Calculated properties

Calculations on TiHf₃CN₃ [P4mm] with DFT (PBEsol) yield an energy of formation of -1.67 eV per atom.
Calculations on half-Heusler SnAuSc with MACE-MPA-0 (machine-learned potential) yield an energy of formation of -0.75 eV per atom.
Calculations on Ga₅In₂Sb₇ [R3m] with DFT (PBEsol) yield an energy of formation of -0.09 eV per atom.
Calculations on B₃As₂Sb [P3m1] with SCAN yield an energy of formation of 0.12 eV per atom.
With r²SCAN+rVV10, we obtain for Co₂LaB₂ [Fddd] (remark: doubtful: it includes the strain energy of another functional's geometry) an energy of formation of -0.41 eV per atom.
With RPA@r²SCAN, we obtain for Mg₂BC₂ [I4/mmm] (remark: doubtful: it includes the strain energy of another functional's geometry) an energy of formation of 0.07 eV per atom.
With DFT (PBEsol), we obtain for Co₄RhZr [F4̄3m] an energy of formation of -0.25 eV per atom.
Calculations on NbTaAsP [Pc] with DFT (PBEsol) yield an energy of formation of -0.86 eV per atom.
Calculations on MgTa₂O₆ (magnesium tantalate) [Amm2] with HSE06 hybrid DFT yield an energy of formation of -2.78 eV per atom.
With PET-MAD-S 1.6+D3(BJ) (machine-learned potential), we obtain for AgLuSr₂F₈ [I4/mmm] an energy of formation of -3.82 eV per atom.
Calculations on Ge₄RuP₄ [P1] with PET-MAD-S 1.6 (machine-learned potential) yield an energy of formation of -0.27 eV per atom.
With HSE06 hybrid DFT, we obtain for OsK₂O₂Br₃Cl [Fmm2] an energy of formation of -1.22 eV per atom.